Calculated properties

Q: What does ωB97X-D3(BJ) give for the transition state of the gas-phase protolysis MoO2Br2 + CH3C(O)OH → MoO2(CH3C(O)O)Br + HBr (singlet reaction channel)?
A: The d(H–Br) of the forming bond is 1.47 Å and the Mayer bond order between the bond-forming H and Br atoms is 0.83.

Task: estimate the ωB97M-V//ωB97X-D3(BJ) result for gaseous Co(thf) (name: (tetrahydrofuran)cobalt) (remark: not checked against measurements).
Answer: adiabatic ionization potential 5.67 eV

Q: What does one-shot HSE06 on r2SCAN+rVV10 orbitals and geometries give for a free-standing α-Al2O3(0001) slab (corundum, R-3c) with 7 cation layers (1 gallium in place of aluminum per 78 Å² cell, outermost cation layer, clean surfaces, 2×2, Miller indices from a 4.8×4.8×13.0 Å cell) (remark: not checked against measurements)?
A: The solution energy (taking up β-Ga2O3 and giving off corundum) is -0.382 eV per Ga.

Task: estimate the transition-state theory on r2SCAN+rVV10 result for the reaction AsH2* + H* → AsH* + H2(g) (elimination from an adsorbed fragment; the group's H leaves with the other site's H) at two bonded surface atoms (Ga-AsH2 and Sb-H) on GaSb (110) surface, otherwise clean (A = 1.58 nm² per surface cell) (remark: not checked against measurements).
Answer: log₁₀ of the first-order rate constant for barrier crossing at 400 °C, in s⁻¹ 2.1, log₁₀ of the first-order rate constant for barrier crossing at 550 °C, in s⁻¹ 3.9 and log₁₀ of the first-order rate constant for barrier crossing at 700 °C, in s⁻¹ 5.2

Task: estimate the r2SCAN with semicore states result for an O atom (bonded to 3 In at 2.02 to 2.09 Å) in amorphous oxide of In and Ga in the atomic ratio 3:1 (defect-free, melt-quenched sample 7) (remark: such values missed their lab check; a learned potential made the glass).
Answer: ¹⁷O quadrupole coupling constant (C_Q) 5.49 MHz

Task: estimate the DD-RSH-CAM result for Ru at an interstitial site (Ru_i) in ordered AlSb0.5As0.5 (P-4m2) (ordered alloy) (remark: a lower state may be missing; this method missed its lab check).
Answer: lowest stable defect charge state 0.00 e

Q: What does transition-state theory on HSE06-D3(BJ)//r2SCAN+rVV10 give for the reaction GeH2* → Ge* + H2(g) (elimination from an adsorbed fragment; the group's H leaves with one of its own H atoms) bridging the two atoms of one dimer (Ge and Ge) on otherwise H-terminated Ge(001)-(2×1) (A = 2.56 nm² per surface cell) (remark: not checked against measurements; the surface rearranged as it relaxed)?
A: The log₁₀ of the first-order rate constant for barrier crossing at 300 °C, in s⁻¹ is 3.7, the log₁₀ of the first-order rate constant for barrier crossing at 400 °C, in s⁻¹ is 5.1 and the log₁₀ of the first-order rate constant for barrier crossing at 500 °C, in s⁻¹ is 6.1.

Task: estimate the PBEsol ΔSCF on HSE06 geometries result for an O atom (bonded to 2 Si at 1.66 to 1.85 Å and 1 Ga at 1.93 Å; 4.0 Å from the defect's centre; 0.5 Å into the amorphous SiO2 from the interface) at an O vacancy (charge +2; 1.4 Å into the amorphous SiO2 from the interface) in a stack of SiO2 on GaN(1-100) (remark: atoms' shifts narrowly missed their lab check; one small model of the interface).
Answer: screening contribution to the O 1s binding-energy shift with respect to the average inside the a-SiO2 without the defect -1.17 eV